Calculated properties

Q: What does HSE06 give for a germanium–silicon defect pair (GeZr–SiZr) in m-ZrO2 (charge +1, spin 1/2, about C1 symmetry, nucleus: O with 3 Zr at 2.03 to 2.21 Å, 2.79 Å from the atom with the most spin)?
A: The ¹⁷O isotropic hyperfine coupling constant is -4.41 MHz, the ¹⁷O anisotropic HFCC A_aniso (A∥ = A_iso + 2A_aniso) is -4.30 MHz, the e²qQ/h for ¹⁷O is -0.55 MHz, the asymmetry parameter of the electric-field-gradient (EFG) tensor is 0.40, the integrated spin magnetization in the atom's Voronoi volume is 0.024 electrons and the s contribution to the site's PAW-sphere spin magnetisation is 0.001 electrons.

Task: estimate the DD-PBE0 on HSE06 geometries result for interstitial nickel (Ni_i) in α-Al2O3 (charge +3, spin 1/2, about Ci symmetry, nucleus: O with 4 Al at 1.84 to 1.99 Å, 4.63 Å from the atom with the most spin, mean of 2 alike).
Answer: ¹⁷O isotropic hyperfine coupling constant -1.48 MHz, ¹⁷O anisotropic HFCC A_aniso (A∥ = A_iso + 2A_aniso) -0.63 MHz, e²qQ/h for ¹⁷O 2.38 MHz and integrated spin magnetization in the atom's Voronoi volume 0.003 electrons

Task: estimate the PBEsol on HSE06 geometries result for Co on Ge's site in rutile GeO2 [P42/mnm] (charge 0, spin 1/2, about D2h symmetry, nucleus: O with 1 Co at 1.87 Å and 2 Ge at 1.89 Å, 1.87 Å from the atom with the most spin, mean of 2 alike).
Answer: ¹⁷O isotropic hyperfine coupling constant -1.99 MHz, ¹⁷O anisotropic HFCC A_aniso (A∥ = A_iso + 2A_aniso) -10.8 MHz, e²qQ/h for ¹⁷O 7.66 MHz and integrated spin magnetization in the atom's Voronoi volume 0.057 electrons

Q: What does HSE06 give for Fe on Mg's site in MgO [Fm-3m] (charge +2, spin 2, about D4h symmetry, nucleus: O with 1 Fe at 1.90 Å and 5 Mg at 2.14 to 2.39 Å, 1.9 Å from the atom with the most spin, mean of 4 alike)?
A: The ¹⁷O isotropic hyperfine coupling constant is -5.25 MHz, the ¹⁷O anisotropic HFCC A_aniso (A∥ = A_iso + 2A_aniso) is 2.86 MHz, the e²qQ/h for ¹⁷O is -5.30 MHz, the asymmetry parameter of the electric-field-gradient (EFG) tensor is 0.11, the integrated spin magnetization in the atom's Voronoi volume is 0.013 electrons and the s contribution to the site's PAW-sphere spin magnetisation is 0.002 electrons.

Q: What does DD-PBE0 on HSE06 geometries give for an aluminum–calcium defect pair (AlGa–CaGa) in β-Ga2O3 [C2/m] (charge +1, spin 1, on the Ga site with 6 O at a mean 2.00 Å and the Ga site with 6 O at a mean 2.00 Å, about C1 symmetry, nucleus: O with 2 Ga at 1.90 to 2.07 Å and 1 Ca at 2.31 Å, with the most spin)?
A: The ¹⁷O isotropic hyperfine coupling constant is -28.1 MHz, the ¹⁷O anisotropic HFCC A_aniso (A∥ = A_iso + 2A_aniso) is -64.0 MHz, the e²qQ/h for ¹⁷O is -14.4 MHz and the integrated spin magnetization in the atom's Voronoi volume is 0.867 electrons.

Task: estimate the DD-PBE0 on HSE06 geometries result for a barium–fluorine defect pair (Ba_Hf–F_i) in monoclinic HfO2 (charge 0, spin 1/2, about C1 symmetry, nucleus: O with 3 Hf at 2.06 to 2.18 Å and 1 Ba at 2.52 Å, 4.79 Å from the atom with the most spin) (remark: a lower, rearranged state exists).
Answer: ¹⁷O isotropic hyperfine coupling constant -5.04 MHz, ¹⁷O anisotropic HFCC A_aniso (A∥ = A_iso + 2A_aniso) -2.55 MHz, e²qQ/h for ¹⁷O 0.41 MHz and integrated spin magnetization in the atom's Voronoi volume 0.015 electrons

Task: estimate the DD-PBE0 on HSE06 geometries result for a germanium–sodium defect pair (Ge_Si–Na_i) in α-quartz SiO2 [P3221] (charge 0, spin 1/2, about C1 symmetry, nucleus: O with 2 Si at 1.61 Å, 3.63 Å from the atom with the most spin) (remark: this charge is never the stable one).
Answer: ¹⁷O isotropic hyperfine coupling constant -7.06 MHz, ¹⁷O anisotropic HFCC A_aniso (A∥ = A_iso + 2A_aniso) -0.95 MHz, e²qQ/h for ¹⁷O -5.56 MHz and integrated spin magnetization in the atom's Voronoi volume 0.019 electrons

Q: What does DD-PBE0 on HSE06 geometries give for a substitutional scandium impurity at the hafnium site (ScHf) in HfZrO4 [Pc] (polar orthorhombic phase, Hf and Zr in alternate (001) planes, charge +1, spin 1, about C1 symmetry, nucleus: O with 2 Zr at 2.03 to 2.26 Å and 1 Hf at 2.12 Å, 2.57 Å from the atom with the most spin) (remark: a lower, rearranged state exists)?
A: The ¹⁷O isotropic hyperfine coupling constant is -6.74 MHz, the ¹⁷O anisotropic HFCC A_aniso (A∥ = A_iso + 2A_aniso) is -8.72 MHz, the e²qQ/h for ¹⁷O is 2.08 MHz and the integrated spin magnetization in the atom's Voronoi volume is 0.102 electrons.

Task: estimate the DD-PBE0 on HSE06 geometries result for a substitutional nickel impurity at the silicon site (NiSi) in sinoite (Si2N2O) (charge -1, spin 3/2, about C1 symmetry, nucleus: O with 2 Si at 1.62 to 1.63 Å, 4.33 Å from the atom with the most spin).
Answer: ¹⁷O isotropic hyperfine coupling constant -0.80 MHz, ¹⁷O anisotropic HFCC A_aniso (A∥ = A_iso + 2A_aniso) -0.40 MHz, e²qQ/h for ¹⁷O -5.22 MHz and integrated spin magnetization in the atom's Voronoi volume 0.006 electrons

Task: estimate the HSE06 result for a fluorine–germanium defect pair (FO–GeY) in cubic Y2O3 [Ia-3] (charge -1, spin 1/2, on the Y site with 6 O at a mean 2.28 Å, about C1 symmetry, nucleus: O with 1 Ge at 1.89 Å and 3 Y at 2.25 to 2.40 Å, 1.89 Å from the atom with the most spin).
Answer: ¹⁷O isotropic hyperfine coupling constant -2.63 MHz, ¹⁷O anisotropic HFCC A_aniso (A∥ = A_iso + 2A_aniso) -6.64 MHz, e²qQ/h for ¹⁷O -2.94 MHz, asymmetry parameter of the electric-field-gradient (EFG) tensor 0.11, integrated spin magnetization in the atom's Voronoi volume 0.050 electrons and site-projected net spin of p character (PAW sphere) 0.025 electrons

Q: What does HSE06 give for a phosphorus–titanium defect pair (PSi–TiHf) in hafnon (HfSiO4) (charge 0, spin 1/2, about C2v symmetry, nucleus: O with 1 Si at 1.63 Å, 1 Ti at 2.10 Å and 1 Hf at 2.25 Å, 2.1 Å from the atom with the most spin, mean of 2 alike)?
A: The ¹⁷O isotropic hyperfine coupling constant is 4.86 MHz, the ¹⁷O anisotropic HFCC A_aniso (A∥ = A_iso + 2A_aniso) is -0.18 MHz, the e²qQ/h for ¹⁷O is -3.22 MHz, the asymmetry parameter of the electric-field-gradient (EFG) tensor is 0.88, the integrated spin magnetization in the atom's Voronoi volume is -0.002 electrons and the s contribution to the site's PAW-sphere spin magnetisation is -0.001 electrons.

Q: What does r2SCAN on HSE06 geometries give for a substitutional vanadium impurity at the zinc site in wurtzite ZnO [P63mc] (charge +1, spin 1, about C3v symmetry, nucleus: O with 4 Zn at 1.96 to 1.98 Å, 3.8 Å from the atom with the most spin, mean of 6 alike) (remark: in a test radical the isotropic part was over 25% off the all-electron value)?
A: The ¹⁷O isotropic hyperfine coupling constant is -0.44 MHz and the ¹⁷O anisotropic HFCC A_aniso (A∥ = A_iso + 2A_aniso) is -0.16 MHz.